Computed values

α-WSnO4 / hybrid DFT (HSE06) / theoretical band gap 1.87 eV; vs measured: band gap 1.7 eV (α, approximate)
Pt8Ti (space group I4/mmm) / a learned potential, on slabs that it relaxed and DFT didn't / ⟨γ⟩_Wulff (MLIP-relaxed slabs, not DFT-relaxed) 2.46 J m-2 / relative area of the predominant {hkl} family on the equilibrium crystal shape (ECS), from MLIP-optimized slabs without DFT reoptimization 55.1 % / Wulff shape flatness (MLIP-relaxed slabs, no DFT relaxation) 1 / equilibrium crystal shape (ECS) elongation from MLFF-relaxed slabs without DFT relaxation 1.08 / sphericity of the equilibrium crystal shape from slabs relaxed with a machine-learning potential rather than DFT 0.94
liberite (BeLi2SiO4) / r²SCAN+rVV10 / formation energy per atom -2.87 eV per atom
ScZr6N8 (space group Fm-3m), (100) surface / the study of adsorption in HSE06 (starting from r²SCAN's structures) / DFT-HSE06 adsorption energy of atomic hydrogen -0.832 eV
Ta5Sb4 (space group I4/m) / r²SCAN, Reuss's bound at 300 K / bulk modulus (Reuss bound) at 300 K calculated with r²SCAN 104.5 GPa
IrAgS2 (space group P2_1/m) / DFT (r2SCAN) / r2SCAN electronic dielectric constant 10.93
alpha-B6O / hybrid DFT (HSE06) / theoretical smallest direct band-gap energy Eg,dir 2.82 eV
Hf3Al3C5 (space group P63/mmc), interstitial Ag / DFT (r2SCAN) / volume change on inserting one Ag atom 20.2 Å³ / change in total cell magnetisation on addition of one silver atom 0.00 μB
Fe4Y3HoGe8O28 (space group P1), H at an interstitial site / r²SCAN+U (remark: 4f moments left out) / single-atom hydrogen binding energy in the host 0.25 eV / volume change on inserting one H atom 10.4 Å³ / change in total cell magnetisation on addition of one hydrogen atom 1 μB
Zn2Pd8Sb (space group C2/m), (51-1)-oriented surface / the study of adsorption in HSE06+D4 (starting from r²SCAN's structures) / energy of adsorption of hydrogen from D4-corrected HSE06 -0.70 eV / energy of adsorption of sulfur from D4-corrected HSE06 -1.28 eV / HSE06+D4 adsorption energy difference (H minus S) 0.58 eV
Mg2Sn2TeO24S5 (space group P1) / r²SCANh / formation energy per atom -1.64 eV per atom
Al2Co3B2 (space group Cmmm), (010)-oriented surface / r²SCAN+rVV10 / surface energy γ 2.21 J m-2
CuRhZr2 (space group P2_1/m) / DFT (r2SCAN) / net magnetization 0.00 μB/atom
Sn2NaS3 (space group Immm) / r²SCAN+rVV10 / theoretical band gap 0.00 eV
NiBi2O6 (space group P4_2/mnm) / r²SCAN+U (on a learned potential's structures, which DFT didn't relax again where its forces were small, with any size correction from that potential's own relaxations) / activation energy for oxygen migration by the vacancy mechanism along the most favourable path 0.85 eV
Cu2Ga2Te3S (space group C2), neutral Cu vacancy / DFT (r2SCAN) / vacancy-induced Δμ_tot 0.00 μB
CdMgPbO4 (space group P4_122) / r²SCAN+rVV10, averaged at 300 K / mean hole effective mass mh* 1.96 m_e
Au4LaGe2 (space group Cmmm), (010)-oriented surface / DFT (r2SCAN) / r2SCAN molecular adsorption energy of NH3 -0.85 eV
Zr2CaO5 (space group Cmcm) / DFT (r2SCAN) / atomic volume 14.8 Å^3/atom
Ta27CN27 (space group Amm2), without spin polarization / DFT (r2SCAN) / formation energy per atom -1.15 eV per atom
Zn2SiS4 (space group I-42m) / DFT (r2SCAN) (remark: no self-trapped carrier was found) / electron self-trapping energy 0.00 eV
SnLi2SiS4 (space group I-42m), (110)-oriented surface / r²SCAN+rVV10 (remark: a learned potential puts a cut that couldn't be used 0.06 J/m² lower; the crystal distorts in a learned potential) / CBM depth below vacuum (semi-local functional) 3.28 eV / semilocal IP 5.43 eV
Ca5(BO3)3F (space group Cm) / DFT (r2SCAN) / theoretical band gap 4.91 eV
Mn5Si3-type Nb5Si3 / DFT (r2SCAN) / average energy of a set of vacancies 2.32 eV